First-principles data

| compound | system | functional | remark | result |
|---|---|---|---|---|
| [Pb(C2H6O7P2)(H2O)3] (solvent: water) | roughly square pyramidal, singlet, ligand bound by 2 phosphoryl O, protonated at alcohol O and phosphoryl O ×2; ligand, in any protonation state: 1-hydroxyethane-1,1-diphosphonate | B3LYP-D4/C-PCM with no outer waters | - | length of the O–H bond to the most positive H atom 0.973 Å; E_ZPE 471.4 kJ mol⁻¹; coordination number of Pb 5 |
| otherwise H-covered Si0.5Ge0.5(001)-2×1, strained to the lattice of Si (−2.0%) | reaction Si2H6(g) → SiH3* + SiH3* (dissociative adsorption) at the two atoms of one dimer (bare Ge and bare Ge), 2.36 nm² cell | transition-state theory on HSE06-D3(BJ)//r²SCAN+rVV10 with a ωB97M-V cluster correction | r2SCAN+rVV10 missed its lab check on barriers; one random arrangement of the alloy | log10 r (r in s⁻¹ per free site), from the gas phase at 1 Torr and 400 °C 1.8; log10 r (r in s⁻¹ per free site), from the gas phase at 1 Torr and 600 °C 1.8; log10 r (r in s⁻¹ per free site), from the gas phase at 1 Torr and 800 °C 1.8; log10 r (r in s⁻¹ per free site), from the gas phase at 1 Torr and 1000 °C 1.8; log10 k_ads→TS (k in s⁻¹) at 400 °C 8.3; log10 k_ads→TS (k in s⁻¹) at 600 °C 9.1 |
| polar orthorhombic HfO2 (space group Pca2_1) with 3.12% of the cations replaced by Ba and 6.25% by Nb | fully relaxed, single Hf29Nb2BaO64 SQS | r²SCAN+rVV10 | - | Nb effective coordination number 6.6; mean bond distance of Nb to its bonded neighbours 2.050 Å; Hf effective coordination number 6.7; mean bond distance of Hf to its bonded neighbours 2.131 Å; Ba effective coordination number 6.9; mean bond distance of Ba to its bonded neighbours 2.482 Å |
| hexafluoroacetylacetone (enol) adsorbed on bare rutile SnO2(110) | coverage 0.78 per nm², reacted: split into C5HO2F6 (on Sn) and H (on O), 1 O-H bond opened | ωB97M-V//r²SCAN+rVV10 | not checked against measurements; depends on the slab's thickness; other products may be lower | ΔE_ads, reactive, from the gas phase (exothermic < 0) -3.42 eV |